[PBEsol ΔSCF on r2SCAN+rVV10 geometries] alpha-quartz SiO2(0001) bearing 9.7 geminal silanol groups per square nanometer, surface Si atom (bonded to 3 O, and to F of the adsorbate; 1.1 Å below the adsorbate-free surface's top heavy atom) beside reacted F2 (split into FHO (with OH from the slab, with no bond to the surface) and F (on Si)), adsorbed at a surface density of 0.70 × 10¹⁴ per cm² (remark: its lab check passed, but had no case like this; other products may be lower): BE(Si 2p3/2) relative to E_vac of the surface prior to adsorption (single-line experimental calibration) = 108.91 eV, silicon 2p3/2 core-electron binding energy shift (ΔCEBE) from the same level in the substrate = 0.48 eV
[PBEsol ΔSCF on r2SCAN+rVV10 geometries] bare (100)-oriented silicon surface with asymmetric dimers in a primitive (2×2) pattern, surface Si atom (bonded to 3 Si, and to F of the adsorbate; 0.3 Å below the adsorbate-free surface's top heavy atom) beside reacted HF (split into F (on Si) and H (on Si)), adsorbed at a surface density of 0.85 × 10¹⁴ per cm² (remark: other products may be lower): BE(Si 2p3/2) relative to E_vac of the surface prior to adsorption (single-line experimental calibration) = 105.52 eV, silicon 2p3/2 core-electron binding energy shift (ΔCEBE) from the same level in the substrate = 1.18 eV